Simulation summary

Crystal & Symmetry & Case & Method & Remark & Result \\
\hline
NaCa3Pd8 & R3m & - & r2SCAN & - & ρ_calc 7.43 g/cm^3; energy relative to the most stable decomposition products -9 meV/atom; atomisation energy per atom 3.96 eV per atom; electronic DOS g(E_F) 0.43 per eV per atom \\
GaAl2N3 & Cm & (101) facet & r2SCAN & - & CBM depth below vacuum (semi-local functional) 2.22 eV; IE (semilocal DFT) 6.13 eV \\
NdOs2GeC & Cmcm & - & r2SCAN & - & ρ_calc 12.41 g/cm^3; energy relative to the most stable decomposition products -6 meV/atom; electronic DOS g(E_F) 0.47 per eV per atom \\
VIr3 & Pm-3m & - & r2SCAN & - & ΔH_f -0.54 eV per atom \\
Sc7CrV8O32 & C2 & - & r2SCAN & - & atomic volume 10.4 A^3/atom \\
ZrTeS & P3m1 & - & r²SCAN+rVV10 & - & compression modulus 31 GPa \\
CuNi3O6 & R3 & - & r2SCAN & - & maximum atomic magnetic moment μ_max 1.33 μ_B; volume magnetization μ_0M 0.13 T; unsigned degree of spin polarisation at E_F 100 %; energy of the lowest non-ferromagnetic order relative to the ferromagnetic state -24 meV per magnetic atom \\
ErPtIn & P-62m & - & r2SCAN & 4f levels left out & calculated E_g 0.00 eV \\
LiSc4Pt3 & I4/mmm & (114) surface & r2SCAN & - & E_vac − E_F 3.66 eV \\
silver hexafluorophosphate & Fm-3m & - & HSE06 & - & calculated minimum direct band gap 5.43 eV \\
CuAlGeSe4 & I-4 & - & the study of doping limits (r²SCAN, against HSE06's band edges) & - & n-type doping limit below the conduction band minimum 0.71 eV; p-type doping limit above the VBM 0.39 eV; lesser of the p-type doping limit above E_V and the n-type doping limit below E_C 0.39 eV \\
gallium germanium telluride & R-3m & - & r²SCAN+D4 & - & magnetic moment per atom 0.00 μB/atom \\